Calculated properties

An O atom (bonded to C, and to Al of the surface) of intact adsorbed hexafluoroacetylacetone (enol) on amorphous Al2O3 bearing 7.2 fluorine atoms per square nanometer (coverage = 0.90/nm2) was studied in HSE06 ΔSCF on r2SCAN+rVV10 geometries (remark: not checked against measurements; one small patch, and a learned potential made the glass; the surface is metastable, as it has a lower form), where its core-level O 1s binding-energy shift relative to O bonded to C in gaseous Hhfac equals 0.45 eV.

Within ωB97M-V/SMD//B3LYP-D4, H2F3⁻-mediated Si–N bond breaking in the Si(NHSiH3)(NH2)2-NH2 cluster model of silicon nitride in water (3 additional explicit water molecules, 1 M etchant, associative mechanism) (remark: this method missed its lab check) is found to have an electronic energy of the reactant complex relative to the isolated reactants of -74.6 kJ mol⁻¹, a TS1 electronic energy relative to the free reactants (Si-F bond forms) of -62.7 kJ mol⁻¹, an electronic energy of intermediate 1 (adduct) referenced to the infinitely separated reactants of -129.9 kJ mol⁻¹, an electronic energy change on forming the second intermediate (an adduct) from the isolated reactants of -133.2 kJ mol⁻¹, an E_elec(TS2, Si–N breaking and H transfer) − E_elec(separated reactants) of -87.7 kJ mol⁻¹ and an electronic energy of the post-reactive complex measured from the reactants at infinite separation of -184.9 kJ mol⁻¹.

CH3C(CH3)O(ads) on Pt(111) was studied in rev-vdW-DF2, where its ΔZPVE on adsorption equals 0.03 eV, its adsorbate net charge from Bader charge analysis equals 0.11 e, its Δφ on adsorption at 1.29 nm² per adsorbate equals -1.30 eV and its largest harmonic frequency of the adsorbed species equals 3069 cm⁻¹.

Within HSE06, Al incorporated on the Y sublattice paired with Ca incorporated on the Y sublattice in cubic Y2O3 (charge 0, spin 1/2, on the Y site with 6 O at a mean 2.28 Å and the Y site with 6 O at a mean 2.28 Å, about C1 symmetry, nucleus: Y with 6 O at 2.23 to 2.38 Å, 2.28 Å from the atom with the most spin) (remark: a lower, rearranged state exists) is found to have an atomic spin population (Voronoi partitioning) of -0.007 electrons, an integrated s spin density inside the atomic PAW sphere of -0.001 electrons, a net p-electron spin within the atom's projector augmented-wave sphere of -0.005 electrons, a d-projected spin magnetization within the atom's PAW sphere of -0.009 electrons and a f-orbital spin population in the atom's PAW sphere of 0.001 electrons.

Within HSE06 on r2SCAN+rVV10 geometries, antipolar orthorhombic (Pbca) HfO2 with Y on 12.5% of the cation sites and compensating vacancies on 3.12% of the O sites (clamped to the polar phase's (001) plane at -2% biaxial strain, in its own lowest orientation, one quasi-random Hf28Y4O62 cell) (remark: not checked against measurements) is found to have a calculated band gap (counting any defect levels) of 5.51 eV.

MoO2I2(ads) on NH-precovered Mo(321) with a NH areal density of 12.6 × 10^14 cm⁻² (A = 1.11 nm²) was studied in RPBE//rev-vdW-DF2 (remark: the same calculation in rev-vdW-DF2 missed its lab check on clean surfaces; it may split as it lands; the clean surface was searched harder than the layer), where its E_ads − E_ads(clean surface), positive if weaker equals 2.55 eV.

Co [Fm-3m] (under uniaxial tension along [100], all other stress components relaxed) was studied in PBEsol, where its ε_trans along [010] at ε_axial = +1% equals -0.4 %, its ε_trans along [010] at ε_axial = +2.5% equals -0.9 %, its ε_trans along [010] at ε_axial = +5% equals -1.6 %, its ε_trans along [010] at ε_axial = +7.5% equals -2.3 %, its ε_trans along [010] at ε_axial = +10% equals -2.9 % and its ε_trans along [010] at ε_axial = +12.5% equals -3.4 %.

An O atom (neighbours In at 2.06 Å (which has 6 O), In at 2.10 Å (5 O), In at 2.15 Å (6 O)) in amorphous In-Zn-O with In:Zn = 2:1 (defect-free, melt-quenched sample 1, broadened by 1 eV, energy scale aligned to the experimental peak of ZnO) was studied in LAK with a full core hole on r2SCAN geometries (remark: not checked against measurements; a learned potential made the glass), where its maximum cross-section σ_max of the 1st of 3 O K-edge absorption peaks equals 0.96 Mb, its O K-edge XANES peak height (absolute cross section, 2nd of 3 peaks) equals 0.63 Mb and its O K-edge XANES peak cross-section (peak 3 of 3) equals 0.62 Mb.